Computed values

HSEsol gives cubic SrTiO3 [#221] (at the lattice parameters of BaTiO3) a calculated band gap of 3.07 eV. As measured, unstrained SrTiO3 (perovskite, Pm-3m) has a band gap of 3.25 eV (indirect).
r2SCAN predicts that Na9Sn4 [#63] ((001)-plane biaxial strain: +3%, cell clamped out of plane) has a calculated band gap of 0.00 eV.